DFT results

- Tl₃Pd₂ in P3̄m1, no. 164: r2SCAN meta-GGA unit-cell edge length a 4.766 Å, c 5.651 Å, density 12.34 g/cm³, mean distance to the closest neighbouring atom 2.820 Å, minimum distance from Pd to its nearest neighbors 2.811 Å, largest Pd–ligand distance in the first coordination shell 3.159 Å
- IrCdNaH₆ in F4̄3m, no. 216: HSE06 hybrid DFT unit-cell edge length a 6.957 Å, density 6.583 g/cm³, mean distance to the closest neighbouring atom 1.837 Å
- Tl₃TeBr in C2/m, no. 12, under biaxial strain of +1.5% in the (100) plane: HSE06 hybrid DFT unit-cell edge length a 12.33 Å, lattice parameter b 4.680 Å, c 13.74 Å, density 7.058 g/cm³, mean distance to the closest neighbouring atom 3.226 Å, minimum distance from Tl to its nearest neighbors 3.196 Å
- AlInHg₂I₄ in P1, no. 1, under biaxial strain of +0.75% in the (001) plane: DFT (PBEsol) unit-cell edge length a 6.775 Å, lattice parameter b 6.885 Å, c 7.316 Å, density 5.877 g/cm³, mean distance to the closest neighbouring atom 2.753 Å, minimum distance from Al to its nearest neighbors 2.535 Å
- Al₂CdSiN₄ in I4̄2m, no. 121, external pressure of 10 GPa: r2SCAN meta-GGA unit-cell edge length a 4.521 Å, c 8.288 Å, density 4.911 g/cm³, mean distance to the closest neighbouring atom 1.825 Å, average of the 4 shortest interatomic distances from the Al site 1.887 Å
- Sc3RuRh2Ga3 in P-62m: r2SCAN meta-GGA unit-cell edge length a 7.304 Å, c 3.203 Å, density 7.303 g/cm³, mean distance to the closest neighbouring atom 2.663 Å
- AlNi₂AgO₄ in I4̄2m, no. 121: r2SCAN meta-GGA unit-cell edge length a 4.884 Å, c 7.798 Å, density 5.647 g/cm³, mean distance to the closest neighbouring atom 1.886 Å, minimum distance from Ag to its nearest neighbors 2.333 Å, largest Ag–ligand distance in the first coordination shell 2.333 Å
- AlGa₄In₂P₇ in Imm2, no. 44: r2SCAN meta-GGA unit-cell edge length a 3.940 Å, lattice parameter b 3.942 Å, c 39.26 Å, density 4.098 g/cm³, mean distance to the closest neighbouring atom 2.407 Å, minimum distance from Ga to its nearest neighbors 2.374 Å
- NiPt₂Co in P4/mmm, no. 123: DFT (PBEsol) unit-cell edge length a 3.790 Å, c 3.597 Å, density 16.32 g/cm³, mean distance to the closest neighbouring atom 2.612 Å
- Co2ZnSn in I4/mmm: r2SCAN meta-GGA unit-cell edge length a 4.211 Å, c 5.959 Å, density 9.490 g/cm³, mean distance to the closest neighbouring atom 2.579 Å, mean interatomic distance between tin and its 8 nearest neighbouring atoms 2.579 Å
- In2AlGaSe4 in P1, +1.6% biaxial strain in the (001) plane: DFT (PBEsol) unit-cell edge length a 6.264 Å, lattice parameter b 6.380 Å, c 6.795 Å, density 5.077 g/cm³, mean distance to the closest neighbouring atom 2.571 Å, minimum distance from Ga to its nearest neighbors 2.427 Å
- Ga₂CdS₃Se in P1, no. 1: r2SCAN meta-GGA unit-cell edge length a 5.620 Å, lattice parameter b 5.691 Å, c 6.483 Å, density 4.281 g/cm³, mean distance to the closest neighbouring atom 2.341 Å
- As₄Te₃ in R3̄m, no. 166, external pressure of 1.5 GPa: r2SCAN+D3(BJ) unit-cell edge length a 3.966 Å, c 38.18 Å, density 6.538 g/cm³, mean distance to the closest neighbouring atom 2.761 Å, first-shell ⟨d⟩ at the Te site 2.873 Å
- CuAuSrGe₂ in I4̄m2, no. 119, under biaxial strain of +2.25% in the (001) plane: DFT (PBEsol) unit-cell edge length a 4.437 Å, c 10.17 Å, density 8.185 g/cm³, mean distance to the closest neighbouring atom 2.710 Å, minimum distance from Sr to its nearest neighbors 3.374 Å, largest Sr–ligand distance in the first coordination shell 3.382 Å
- OsRbCsO₂F₄ in Cm, no. 8: r2SCAN meta-GGA unit-cell edge length a 10.43 Å, lattice parameter b 6.256 Å, c 4.896 Å, density 5.374 g/cm³, mean distance to the closest neighbouring atom 2.139 Å, conventional unit-cell parameter β 90.64 °
- 2H delafossite copper(I) aluminate: r2SCAN meta-GGA unit-cell edge length a 2.843 Å, c 11.31 Å, density 5.138 g/cm³, mean distance to the closest neighbouring atom 1.875 Å, minimum distance from Al to its nearest neighbors 1.903 Å, largest Al–ligand distance in the first coordination shell 1.903 Å [measured: a = 2.863, c = 11.314 Å (delafossite, 2H); CuAlO2 (rhombohedral, R-3m): density 5.104 g/cm³ (X-ray)]
- InAlP2 in P3m1, +1.5% biaxial strain in the (0001) plane: r2SCAN meta-GGA unit-cell edge length a 4.068 Å, c 6.563 Å, density 3.597 g/cm³, mean distance to the closest neighbouring atom 2.428 Å, minimum distance from P to its nearest neighbors 2.368 Å, largest P–ligand distance in the first coordination shell 2.565 Å
- SiGe7 in P-4m2, -3% uniaxial strain along [110]: HSE06 hybrid DFT unit-cell edge length a 3.957 Å, c 11.37 Å, density 5.008 g/cm³, mean distance to the closest neighbouring atom 2.431 Å, minimum distance from Ge to its nearest neighbors 2.409 Å, largest Ge–ligand distance in the first coordination shell 2.447 Å
- Al₃PtWTi in Amm2, no. 38, uniaxial [010] strain of -2%: r2SCAN meta-GGA unit-cell edge length a 4.223 Å, lattice parameter b 3.566 Å, c 11.93 Å, density 9.386 g/cm³, mean distance to the closest neighbouring atom 2.620 Å, minimum distance from W to its nearest neighbors 2.606 Å
- CdZn2Te3 in Cc, +1.5% biaxial strain in the (001) plane: r2SCAN meta-GGA unit-cell edge length a 7.775 Å, lattice parameter b 13.50 Å, c 7.591 Å, density 5.543 g/cm³, mean distance to the closest neighbouring atom 2.691 Å, minimum distance from Te to its nearest neighbors 2.661 Å
- AuCaAs in P6̄m2, no. 187: r2SCAN meta-GGA unit-cell edge length a 4.362 Å, c 4.140 Å, density 7.595 g/cm³, mean distance to the closest neighbouring atom 2.765 Å, minimum distance from Au to its nearest neighbors 2.518 Å, largest Au–ligand distance in the first coordination shell 2.518 Å
- Mo₂WSTe₃Se₂ in Cm, no. 8, under biaxial strain of -3% in the (001) plane: r2SCAN+rVV10 unit-cell edge length a 17.01 Å, lattice parameter b 3.293 Å, c 7.328 Å, density 7.835 g/cm³, mean distance to the closest neighbouring atom 2.532 Å, minimum distance from Mo to its nearest neighbors 2.385 Å
- Pt₂Zr₂Se₇Te in P3m1, no. 156: r2SCAN+rVV10 unit-cell edge length a 3.791 Å, c 23.21 Å, density 7.201 g/cm³, mean distance to the closest neighbouring atom 2.623 Å
- Hg₄Se₃Te in Cm, no. 8: r2SCAN meta-GGA unit-cell edge length a 16.43 Å, lattice parameter b 4.442 Å, c 7.675 Å, density 7.814 g/cm³, mean distance to the closest neighbouring atom 2.689 Å, conventional unit-cell parameter β 117.7 °